First-principles data

PET-OMAD-S (machine-learned potential) gives neutral interstitial C (Cᵢ) in TiHf₂C₃ [I4/mmm] (supercell size: 30 atoms, reference: pure elements) a formation energy of 2.29 eV. PET-OMAD-S (machine-learned potential) predicts that a neutral S interstitial in Mo4S3Se5 [P3m1] (36-atom cell, from the pure elements) (remark: doubtful: it includes the strain energy of another functional's geometry) has a formation energy of 1.07 eV.